Computed values

DFT-PBE run on Hf4In2BO in P-3m1 finished: density of states at the Fermi level = 0.495 states/eV per atom
PW91 run on Pd4FePt3 in I4/mmm (remark: doubtful) finished: density of states at the Fermi level = 1.281 states/eV per atom, spin polarisation near the Fermi level = -19.92 %
DFT-PBEsol run on Bi7Br3 in C2/m, at 3 GPa finished: density of states at the Fermi level = 0.467 states/eV per atom
DFT-r2SCAN run on CoNi3Sn4 in R3 finished: density of states at the Fermi level = 0.476 states/eV per atom